{"compound": "oxygen vacancy near the a-Al2O3/a-InGaZn4O7 interface", "system": "mixed Ga/In/Zn coordination (1/1/1), 3.8 Å inside a-InGaZn4O7 from interface 2", "method": "TASK", "remark": "one site in one model; shallow levels aren't counted; the defect moves or rebonds away from this site; a nearby site is lower; a lower state of another sort isn't counted; a lower structure may be missing", "thermodynamically stable charge state with EF at the valence band maximum of amorphous InGaZn4O7 [e]": 2, "stable charge q with the Fermi energy at the amorphous InGaZn4O7 conduction-band edge [e]": 0.00}